Calculated properties

Formula	Case	Theory	Remark	Result
surface reaction HCOOH(ads) → HCO(ads) + OH(ads) on CO-covered Rh(111) (6.0 CO per nm²)	1.01 nm² cell	RPBE//rev-vdW-DF2	not checked against measurements	energy of reaction with all species adsorbed separately 0.61 eV
SiHCl_ad → SiCl_ad + H_ad on the (010) facet of ScSi terminated by both Sc and Si (axis lengths c < a < b)	-	r2SCAN+rVV10//rev-vdW-DF2	not checked against measurements; a bond is so stretched that an adsorbate may be little more than its pieces	energy of reaction with all species adsorbed separately -0.71 eV
the reaction Mo(NH2)(CO)2* → Mo(NH2)(CO)* + CO* on Mo/N-terminated β-Mo2N(001)	-	rev-vdW-DF2	this method puts whole depositions too far uphill; the surface itself rearranges	energy of reaction with all species adsorbed separately 0.45 eV
β-Si3N4(10-10) with a NH2 coverage of 4.5 nm⁻² and a NH coverage of 4.5 nm⁻²	etch step (*N)2SiF2 + HF(g) + NH3(g) → (*N)SiF3 + *NH + NH3(g) (HF breaking the Si-N back bond, with NH3 as the proton's relay; once the site has reacted with 1 HF), 1.32 nm² cell	HSE06-D3(BJ)//r2SCAN+rVV10	not checked against measurements; other bonds change too	overall reaction energy at the most favorable site found, separated reactants to separated products -1.18 eV
*CCHCHCO + *O → *CCCHCO + *OH on Mo(110)	-	RPBE//rev-vdW-DF2	not checked against measurements	energy of reaction with all species adsorbed separately 1.20 eV
*Ir(CH2CHCHCH2) + *O → *Ir(CH2CHCCH2) + *OH on Ir(111)	-	rev-vdW-DF2	this method puts whole depositions too far uphill	energy of reaction with all species adsorbed separately 0.42 eV
the reaction Ti(N(CH3)2)4* → Ti(CH3NCH2)(N(CH3)2)3* + H* on Si-terminated TiSi(210) (axes b < c < a)	-	optB88-vdW//rev-vdW-DF2	this method puts whole depositions too far uphill	energy of reaction with all species adsorbed separately 0.19 eV
hydrogen-terminated silicon (111) with one Si-H bond per top-layer atom	etch step (*Si)GeI3 → *SiI + GeI2(g) (GeI2 leaving), 1.15 nm² cell	HSE06-D3(BJ)//r2SCAN+rVV10 with a ωB97M-V cluster correction	r2SCAN+rVV10 missed its lab check on desorption	reaction energy E_rxn with the separated products as the final state 0.83 eV
surface reaction MoO(OH)(ads) + H(ads) → MoO(ads) + H2O(ads) on Si-terminated hexagonal MoSi2(10-11)	-	rev-vdW-DF2	this method puts whole depositions too far uphill	energy of reaction with all species adsorbed separately 1.45 eV
OH-terminated amorphous HfO2 (6.7 OH nm⁻²)	reaction O-H* + Hf(NMe2)4 → O-Hf(NMe2)3* + HNMe2 (Hf(NMe2)4 = tetrakis(dimethylamido)hafnium) at a full inhibitor layer of pyrrole (bound by pyrrole + OH* → C4H4N* + H2O; 3.3 per nm²), less one molecule per cell,, 1.19 nm² cell	optB88-vdW//r2SCAN+rVV10	not checked against measurements; one patch of a glass that a learned potential made	energy of the adsorbed products relative to the separated reactants -2.58 eV; ΔEr for non-interacting reactants going to non-interacting products -1.13 eV
OH-terminated amorphous Al2O3 (7.2 OH nm⁻²)	reaction [C6H6N]* + HfCl4 → Cl* + [C6H6N]HfCl3 at a full inhibitor layer of aniline (bound by aniline + OH* → C6H6N* + H2O; 4.5 per nm²), 1.11 nm² cell	rev-vdW-DF2//r2SCAN+rVV10	not checked against measurements; one patch of a glass that a learned potential made; the slab has a lower form	ΔEr for non-interacting reactants going to non-interacting products 0.61 eV
CHOH* dissociation to CH* + OH* on Mo3Si(110)-Si	-	r2SCAN+rVV10//rev-vdW-DF2	not checked against measurements	energy of reaction with all species adsorbed separately -0.97 eV
reaction Ru(dmbd)* → Ru* + dmbd* on Ru/Si-terminated CsCl-type RuSi(110)	dmbd: 2,3-dimethylbutadiene	r2SCAN+rVV10//rev-vdW-DF2	this method puts whole depositions too far uphill	energy of reaction with all species adsorbed separately 1.05 eV
a-SiOCN (11 at.% H, Si40O40N18C10H14 supercell)	reaction Si-N + HF → Si-F + H-N of one molecule with one Si-N bond, at one 1.75 Å bond picked for a low product, with the attacked Si bonded to 2 O and 2 N, and the leaving N to 3 Si at angles of 125° and 126° to the bond	rev-vdW-DF2 on r2SCAN+rVV10 geometries	the same calculation in r2SCAN+rVV10 missed its lab check on reaction energies; the glass is a bond-switching model	reaction energy relative to the gas-phase molecule and the pristine glass (negative = exothermic) -1.43 eV
SiH2Cl2(a) → SiH2Cl(a) + Cl(a) on the Si-terminated (110) face of Mo5Si3	-	optB88-vdW//rev-vdW-DF2	not checked against measurements	energy of reaction with all species adsorbed separately -0.99 eV
hydroxylated ZrO2(-111) in the monoclinic phase, with 4.5 bridging OH/nm²	reaction butanal → C4H8O* (in which its C bonds to the surface's O), 1.33 nm² cell	optB88-vdW//r2SCAN+rVV10	not checked against measurements	energy of the adsorbed products relative to the separated reactants -1.34 eV
methylated amorphous SiO2 (a model of SiOCH), with 2.8 Si-CH3 and 1.4 OH per nm²	reaction O-H* + AlMe2(OiPr) → O-AlMe2* + iPrOH (AlMe2(OiPr) = isopropoxodimethylaluminium), 1.45 nm² cell	optB88-vdW//r2SCAN+rVV10	not checked against measurements; one patch of a glass that a learned potential made; the slab may have a lower form	energy of the adsorbed products relative to the separated reactants -2.13 eV; ΔEr for non-interacting reactants going to non-interacting products -0.62 eV; energy of desorption of the volatile product 1.51 eV
Al(111) with 8.2 H/nm² on the terrace	etch step *AlH + *H → AlH2(g) (the Al is an adatom, and takes H from the terrace), 1.10 nm² cell	RPBE//r2SCAN+rVV10	not checked against measurements; the open-shell product is less sure	reaction energy with the separated products as the final state 1.07 eV; E_des(product) 1.44 eV; product desorption energy, starting from its lowest-energy adsorption mode found 1.64 eV
reaction Al(CH3CH(CH2)CH3)3* + ScCp2Cl* → Al(CH3CH(CH2)CH3)3Cl* + ScCp2* on Al/Sc-terminated Al3Sc(111)	-	optB88-vdW//rev-vdW-DF2	this method puts whole depositions too far uphill	energy of reaction with all species adsorbed separately 0.40 eV
surface reaction CH3N(CH2)CHCHN(CH2)CH3* → CH3N(CH2)CHCHN(CH2)CH2* + H* on the Ni-terminated δ-Ni2Si(100) surface (axes b < a < c)	-	r2SCAN+rVV10//rev-vdW-DF2	not checked against measurements	energy of reaction with all species adsorbed separately 0.55 eV
AlBr2Cl(a) → AlBr2(a) + Cl(a) on the Al-terminated (110) face of Al3Ti	-	optB88-vdW//rev-vdW-DF2	this method puts whole depositions too far uphill	energy of reaction with all species adsorbed separately 0.16 eV
amorphous phase of TiO2	reaction Ti-O + H2O → Ti-OH + H-O of one molecule with one Ti-O bond, at one 1.88 Å bond picked for a low transition state, with the attacked Ti bonded to 5 O, and the leaving O to 3 Ti at angles of 101° and 127° to the bond	PBE0-D3(BJ) on r2SCAN+rVV10 geometries	the same calculation in r2SCAN+rVV10 missed its lab check on reaction energies; a learned potential made the glass; other bonds change too; the search is unsure in glasses with a metal; the attacked bond doesn't fully break	reaction energy relative to the gas-phase molecule and the pristine glass (negative = exothermic) -0.50 eV
the reaction WOF* → WO* + F* on Si-terminated tetragonal WSi2(112)	-	r2SCAN+rVV10//rev-vdW-DF2	this method puts whole depositions too far uphill	energy of reaction with all species adsorbed separately -0.30 eV
splitting of adsorbed cyclo[CH(SiH)CHCHCHCH] into surface-bound Cp and SiH fragments on the RhSi(011) slab terminated by silicon (MnP-type phase, cell edges b < a < c)	-	rev-vdW-DF2	not checked against measurements	energy of reaction with all species adsorbed separately 0.51 eV
the reaction Ta(CH3)4Cl* + H* → Ta(CH3)3Cl* + CH4* on Al-terminated Al3Ta(110)	-	r2SCAN+rVV10//rev-vdW-DF2	this method puts whole depositions too far uphill	energy of reaction with all species adsorbed separately -1.38 eV
bond-breaking step that turns adsorbed CH3CNCH2 into adsorbed CH3CNCH plus hydrogen adatom on Al/Ir-terminated IrAl(110)	-	optB88-vdW//rev-vdW-DF2	not checked against measurements	energy of reaction with all species adsorbed separately -0.36 eV
amorphous SiO2 with one OH group to six Si (modelled as Si36O75H6)	reaction Si-O + H2 → Si-H + H-O of one molecule with one Si-O bond, at one 1.61 Å bond picked as typical, with the attacked Si bonded to 4 O, and the leaving O to 2 Si at an angle of 134° to the bond	rev-vdW-DF2 on r2SCAN+rVV10 geometries	the same calculation in r2SCAN+rVV10 missed its lab check on reaction energies; the glass is a bond-switching model	reaction energy relative to the gas-phase molecule and the pristine glass (negative = exothermic) 1.32 eV
the reaction Al(N(CH3)2)2F* → Al(N(CH3)2)2* + F* on Al-terminated RuAl(100)	-	RPBE//rev-vdW-DF2	this method puts whole depositions too far uphill	energy of reaction with all species adsorbed separately 0.70 eV
surface step WBr* + H* → W* + HBr* on the W(110) surface	-	r2SCAN+rVV10//rev-vdW-DF2	this method puts whole depositions too far uphill	energy of reaction with all species adsorbed separately 2.59 eV
decomposition of adsorbed cyclo[C(CHC)CCCHCH] to adsorbed cyclo[CCCCHCH] and adsorbed CHC on Ru(10-15)	-	RPBE//rev-vdW-DF2	not checked against measurements	energy of reaction with all species adsorbed separately 0.03 eV
amorphous phase of Al2SiO5	reaction Al-O + HF → Al-F + H-O of one molecule with one Al-O bond, mean over 3 typical bonds	rev-vdW-DF2 on r2SCAN+rVV10 geometries	the same calculation in r2SCAN+rVV10 missed its lab check on reaction energies; a learned potential made the glass; the search is unsure in glasses with a metal; many such bonds gave no path; at some sites the attacked bond doesn't fully break	reaction energy relative to the gas-phase molecule and the pristine glass (negative = exothermic) -0.01 eV
bilayer-stepped 4H-SiC(000-1), otherwise H-saturated	reaction SiH2Cl2(g) → SiHCl2* + H* (dissociative adsorption) at two neighbouring atoms of a step's edge (bare Si and bare Si), 2.62 nm² cell	rev-vdW-DF2//r2SCAN+rVV10	not checked against measurements; a structure isn't fully relaxed; its electronic state is in doubt	overall reaction energy, from the separated reactants to the product -3.11 eV